ωB97M-V//ωB97X-D3(BJ) predicts that the gas-phase protolysis SiH3N(CH3)2 + CH3C(O)OH → SiH2(N(CH3)2)(OC(CH3)(O)) + H2 has an enthalpy change from reactants to products at 298 K of -101.7 kJ mol⁻¹, a ΔG<sub>r</sub> at 1 bar and 100 °C of -79.8 kJ mol⁻¹, a ΔG<sub>r</sub> at 1 bar and 200 °C of -73.9 kJ mol⁻¹, a ΔG<sub>r</sub> at 1 bar and 300 °C of -68.2 kJ mol⁻¹ and a ΔG<sub>r</sub> at 1 bar and 400 °C of -62.8 kJ mol⁻¹.

PW6B95-D3(BJ)//ωB97X-D3(BJ) predicts that the oxygen-transfer redox reaction IrH(PF<sub>3</sub>)<sub>3</sub>(g) + N<sub>2</sub>O(g) → IrH(O)(PF<sub>3</sub>)<sub>3</sub>(g) + N<sub>2</sub>(g) (remark: the same calculation in ωB97M-V missed its lab check on transition metals' reaction enthalpies; a species has a lower, rearranged form; strong spin-orbit coupling is left out; a species is a high-lying triplet, not what would really form) has an enthalpy change from reactants to products at 298 K of -12.2 kJ mol⁻¹.

r2SCAN-D4//ωB97X-D3(BJ) gives gas-phase Si<sub>2</sub>H<sub>6</sub> activation by CoH(PF<sub>3</sub>)<sub>3</sub> through oxidative addition to yield CoH(SiH<sub>3</sub>)<sub>2</sub>(PF<sub>3</sub>)<sub>3</sub> (remark: the same calculation in ωB97M-V missed its lab check on transition metals' reaction enthalpies) an enthalpy change from reactants to products at 298 K of -164.9 kJ mol⁻¹.

PW6B95-D3(BJ)//ωB97X-D3(BJ) gives the gas-phase reaction Ta(NH<sub>2</sub>)<sub>2</sub>F<sub>3</sub> + NH<sub>3</sub> → Ta(NH<sub>2</sub>)<sub>3</sub>F<sub>2</sub> + HF (remark: the same calculation in ωB97M-V missed its lab check on transition metals' reaction enthalpies) an enthalpy change from reactants to products at 298 K of 91.6 kJ mol⁻¹.

r2SCAN-D4//ωB97X-D3(BJ) gives the gas-phase ligand exchange Mo(CH2CHCH2)Cp(CO)2 + Al(CH3)3 → Mo(CH3)Cp(CO)2 + Al(CH2CHCH2)(CH3)2 (remark: not checked against measurements) an enthalpy change from reactants to products at 298 K of 150.8 kJ mol⁻¹.

r2SCAN-D4//ωB97X-D3(BJ) predicts that the gas-phase reaction Rh(C<sub>2</sub>H<sub>4</sub>)<sub>2</sub>(acac) + GeH<sub>4</sub> → RhH(C<sub>2</sub>H<sub>4</sub>)<sub>2</sub>(GeH<sub>3</sub>)(acac) (acac: acetylacetonate) (remark: the same calculation in ωB97M-V missed its lab check on transition metals' reaction enthalpies; a species has a lower, rearranged form) has an enthalpy change from reactants to products at 298 K of -8.7 kJ mol⁻¹.

ωB97M-V//ωB97X-D3(BJ) gives gas-phase NH<sub>3</sub> activation by RuH<sub>2</sub>(PF<sub>3</sub>)<sub>3</sub> through oxidative addition to yield RuH<sub>3</sub>(NH<sub>2</sub>)(PF<sub>3</sub>)<sub>3</sub> (remark: this method missed its lab check on transition metals' reaction enthalpies; a species has a lower, rearranged form; a species is a high-lying triplet, not what would really form) an enthalpy change from reactants to products at 298 K of 262.6 kJ mol⁻¹, a ΔG<sub>r</sub> at 1 bar and 100 °C of 305.0 kJ mol⁻¹, a ΔG<sub>r</sub> at 1 bar and 200 °C of 316.6 kJ mol⁻¹, a ΔG<sub>r</sub> at 1 bar and 300 °C of 327.9 kJ mol⁻¹ and a ΔG<sub>r</sub> at 1 bar and 400 °C of 338.8 kJ mol⁻¹.

CCSD(T)//ωB97X-D3(BJ) predicts that the abstraction reaction SiH<sub>2</sub>I<sub>2</sub> + NH<sub>2</sub> → SiHI<sub>2</sub> + NH<sub>3</sub> in the gas phase has an enthalpy change from reactants to products at 298 K of -80.8 kJ mol⁻¹.

PW6B95-D3(BJ)//ωB97X-D3(BJ) gives gas-phase Cl<sub>2</sub> activation by MoCl<sub>4</sub> through oxidative addition to yield MoCl<sub>6</sub> (remark: the same calculation in ωB97M-V missed its lab check on transition metals' reaction enthalpies) an enthalpy change from reactants to products at 298 K of -60.2 kJ mol⁻¹.

ωB97M-V//ωB97X-D3(BJ) gives the gas-phase reaction WF<sub>6</sub> + CH<sub>3</sub>SH → W(CH<sub>3</sub>S)F<sub>5</sub> + HF (remark: this method missed its lab check on transition metals' reaction enthalpies) an enthalpy change from reactants to products at 298 K of 72.0 kJ mol⁻¹, a ΔG<sub>r</sub> at 1 bar and 100 °C of 72.4 kJ mol⁻¹, a ΔG<sub>r</sub> at 1 bar and 200 °C of 72.9 kJ mol⁻¹, a ΔG<sub>r</sub> at 1 bar and 300 °C of 73.4 kJ mol⁻¹ and a ΔG<sub>r</sub> at 1 bar and 400 °C of 73.8 kJ mol⁻¹.

ωB97M-V//ωB97X-D3(BJ) gives the gas-phase reaction Al(CH<sub>3</sub>)<sub>2</sub>Cl + HBr → Al(CH<sub>3</sub>)BrCl + CH<sub>4</sub> an enthalpy change from reactants to products at 298 K of -153.8 kJ mol⁻¹, a ΔG<sub>r</sub> at 1 bar and 100 °C of -150.4 kJ mol⁻¹, a ΔG<sub>r</sub> at 1 bar and 200 °C of -149.5 kJ mol⁻¹, a ΔG<sub>r</sub> at 1 bar and 300 °C of -148.5 kJ mol⁻¹ and a ΔG<sub>r</sub> at 1 bar and 400 °C of -147.3 kJ mol⁻¹.

PW6B95-D3(BJ)//ωB97X-D3(BJ) gives the gas-phase reaction Ga(CH<sub>3</sub>)<sub>3</sub> + CH<sub>3</sub>CH<sub>2</sub>OH → Ga(CH<sub>3</sub>CH<sub>2</sub>O)(CH<sub>3</sub>)<sub>2</sub> + CH<sub>4</sub> an enthalpy change from reactants to products at 298 K of -92.4 kJ mol⁻¹.

ωB97M-V//ωB97X-D3(BJ) predicts that the gas-phase insertion Pt(CH3)3Cp + SiF2 → Pt(SiF2CH3)(CH3)2Cp (remark: this method missed its lab check on transition metals' reaction enthalpies) has an enthalpy change from reactants to products at 298 K of -279.8 kJ mol⁻¹, a ΔG<sub>r</sub> at 1 bar and 100 °C of -210.5 kJ mol⁻¹, a ΔG<sub>r</sub> at 1 bar and 200 °C of -191.9 kJ mol⁻¹, a ΔG<sub>r</sub> at 1 bar and 300 °C of -173.6 kJ mol⁻¹ and a ΔG<sub>r</sub> at 1 bar and 400 °C of -155.4 kJ mol⁻¹.

PW6B95-D3(BJ)//ωB97X-D3(BJ) predicts that gas-phase SiHCl<sub>3</sub> activation by RhCl(CO) through oxidative addition to yield RhH(SiCl<sub>3</sub>)Cl(CO) (remark: the same calculation in ωB97M-V missed its lab check on transition metals' reaction enthalpies) has an enthalpy change from reactants to products at 298 K of -171.9 kJ mol⁻¹.

r2SCAN-D4//ωB97X-D3(BJ) predicts that the gas-phase reaction Al(NH<sub>2</sub>)F<sub>2</sub> + NH<sub>3</sub> → Al(NH<sub>2</sub>)<sub>2</sub>F + HF has an enthalpy change from reactants to products at 298 K of 94.1 kJ mol⁻¹.

PBE0-D3(BJ)//ωB97X-D3(BJ) predicts that the gas-phase ligand exchange Co(Me-amd)2 + AlCl3 → Co(Me-amd)Cl + Al(Me-amd)Cl2 (Me-amd: N,N'-dimethylacetamidinate) (remark: not checked against measurements) has an enthalpy change from reactants to products at 298 K of -109.0 kJ mol⁻¹.